Simulation summary

Task: estimate the PET-MAD-S 1.6 (machine-learned potential) result for Ba2HfZrSe6 (No. 164).
Answer: lowest optical phonon at the zone centre (negative if imaginary) -43.58 cm⁻¹

Task: estimate the r²SCAN result for AgMnOF3 (No. 4).
Answer: largest spin moment on one atom 3.170 μB

Q: What does rev-vdW-DF2 give for MnSbTe3 (No. 12)?
A: The theoretical band gap is 0.0 eV.

Task: estimate the HSE06@PBE result for ordered Hf0.75Zr0.25O2 (No. 2).
Answer: theoretical band gap 6.4 eV

Q: What does GGA-PBE give for Zr3Mg (No. 221)?
A: The volume is 22 Å³/atom.

Q: What does r²SCAN give for BeCdSeTe (No. 160)?
A: The theoretical band gap is 0.0 eV.

Task: estimate the r²SCAN result for Li3PO4 (lithium orthophosphate) (No. 139).
Answer: hole mass (harmonic mean over directions) 1.429 m_e

Task: estimate the GGA-PBE result for a 2D sheet of Bi2S3 (bismuth sulphide) (uniaxially strained by +1.5% along a shortest lattice vector).
Answer: energy relative to the unstrained cell 1.251 meV/atom and uniaxial stress, positive in tension 0.986 N/m

Task: estimate the PBE+D4 result for NaAlTe2 (No. 140) (+3% [100] uniaxial strain).
Answer: electron effective mass 0.28 m_e

Q: What does DFT-LDA give for GaAl3As3Bi (No. 160)?
A: The shear modulus (Hill average) is 35.24 GPa, the Young's modulus (Hill average) is 89.38 GPa, the elastic constant C11 is 116.7 GPa, the elastic constant C12 is 43.91 GPa, the elastic constant C13 is 31.89 GPa and the elastic constant C33 is 129.7 GPa.

Q: What does PET-MAD-S 1.6+D3(BJ) (machine-learned potential) give for Ga3PAsSb (No. 8)?
A: The volume is 23 Å³/atom.

Q: What does GGA-PBE give for TiMoSe2O2 (No. 187)?
A: The density of states within about 0.2 eV of the Fermi level is 0.614 states/eV per atom.

Q: What does DFT-LDA give for ZrPtSi (No. 216) ((001) plane strained biaxially by -1%)?
A: The energy relative to the unstrained cell is 2.763 meV/atom and the mean in-plane stress, positive in tension is -2.355 GPa.

Q: What does PET-OMAD-S+D3(BJ) (machine-learned potential) give for B2NP (No. 187)?
A: The lowest optical phonon at the zone centre (negative if imaginary) is -243.3 cm⁻¹.

Q: What does DFT-LDA give for Nb4ZrN5 (No. 166) (under 6 GPa)?
A: The density of states within about 0.2 eV of the Fermi level is 0.414 states/eV per atom.

Task: estimate the SevenNet-l3i5 (machine-learned potential) result for RbTeSeO6 (Imma).
Answer: bulk modulus 102 GPa

Q: What does PBE+U give for Li2Cr3VO8 (No. 12)?
A: The volume is 11 Å³/atom.

Task: estimate the GW (G0W0@PBE) result for ScInSi2O7 (C2).
Answer: theoretical band gap 5.5 eV

Q: What does PBE+D3(BJ) give for InGaZnO4 (indium gallium zinc oxide) (No. 160) (+0.5% [11-20] uniaxial strain)?
A: The hole mass (harmonic mean over directions) is 0.972 m_e, the energy relative to the unstrained cell is 0.141 meV/atom and the uniaxial stress, positive in tension is 0.735 GPa.

Q: What does GGA-PBEsol give for LiFeP2O7 (P21) (-1.5% biaxial strain in the (001) plane)?
A: The longest distance from O to its first shell of neighbours is 1.618 Å and the strain normal to the (001) plane is 0.821 %.

Task: estimate the rev-vdW-DF2 result for Pb4C3Ge (No. 156).
Answer: volume 22 Å³/atom

Task: estimate the SCAN result for LaRu2Ge2 (No. 139) ((110) plane strained biaxially by +1%).
Answer: theoretical band gap 0.0 eV

Task: estimate the PET-OMat-S (machine-learned potential) result for CaFeSi2O6 (C2/c) (+2% biaxial strain in the (100) plane).
Answer: energy relative to the unstrained cell 3.653 meV/atom and mean in-plane stress, positive in tension 2.435 GPa

Task: estimate the GGA-PBEsol result for ordered Cs0.75Rb0.25 (No. 225).
Answer: density of states within about 0.2 eV of the Fermi level 1.072 states/eV per atom and mean Fermi velocity 4.472 10⁵ m/s